Computed values

- cubic cadmium selenide (110)/cubic cesium hydride (100): r2SCAN+rVV10 work of separation 0.541 J m⁻², shortest nearest-neighbor distance across the interface 1.82 Å, interface dipole Δ 3.01 eV